Simulation summary

Sn replacing Ga near the interface of an amorphous HfO2 layer on amorphous InGa3Zn2O8, 0.4 Å deep in the a-InGa3Zn2O8 layer measured from interface 2, bonded to 4 O by HISS (remark: one site in one model; shallow levels aren't counted) => stable charge with the Fermi level at the VBM of amorphous InGa3Zn2O8 1 e, stable charge with the Fermi level at the CBM of amorphous InGa3Zn2O8 -1 e
V_O + N near the interface of a-Al2O3 on a-InGa3Zn2O8, a-Al2O3 side of interface 2, d = 0.4 Å by HSE06 (remark: one site in one model; shallow levels aren't counted; the defect moves or rebonds away from this site; includes a wider rearrangement of the stack; a more oxidized form may be more stable) => stable charge with the Fermi level at the VBM of amorphous InGa3Zn2O8 5 e